Simulation summary

r²SCAN+rVV10 gives Ta3C2O2 (P-3m1) a volume of 11 Å³/atom. hybrid DFT (HSE06) gives TaMo2O6 (P42nm) a magnetic moment per atom of 0.0 μB/atom. DFT (r2SCAN) predicts that CaRu2Se5 (Pc) has a volume of 21 Å³/atom. r²SCAN+DMFT at 600 K with a fixed double counting gives HfTiFe4 (F-43m) (double counting: fixed, bands: r2scan, kelvin: 600) a magnetic-ion contribution to the states at the poorer edge of the DMFT gap (0 if there is no gap or a wide band sets it) of 0.00 %. DFT (r2SCAN) predicts that AlB (P-3m1) has a volume of 11 Å³/atom. hybrid DFT (HSE06) predicts that ZnGaTe2I (C2221) has a calculated bandgap of 1.9 eV. DFT (r2SCAN) gives BaSrYNbO6 (F-43m) a volume of 15 Å³/atom. r²SCAN+U+rVV10 predicts that orthorhombic MoF6 has a formation energy from the elements of -2.6 eV atom⁻¹. DFT (r2SCAN) gives Sr3WTe5 (Pmmm) a density ρ of 5.91 g/cc, an E_compound − E_competing phases of 308 meV/atom, a cohesive energy E_c of 3.84 eV atom⁻¹ and an electronic DOS g(E_F) of 0.47 per eV per atom. G0W0 from r²SCAN (with r²SCAN's spin-orbit coupling added) predicts that Sb2TeS2 (Pnma) has a calculated min. direct gap (G0W0, incl. SOC) of 1.75 eV and a calculated ΔE_g (direct minus fundamental, SOC-corrected G0W0) of 0.04 eV. DFT (r2SCAN) predicts that Mg3BeO4 (Pca21) has a volume of 9 Å³/atom. r²SCAN+rVV10 gives TiTe (Pnma) a highest magnetic moment on any atom of 0.97 μB, a magnetisation μ_0M of 0.00 T, a magnitude of the spin polarization at the Fermi level of 0.00 % and an energy of the lowest non-ferromagnetic order relative to the ferromagnetic state of -19 meV per magnetic atom.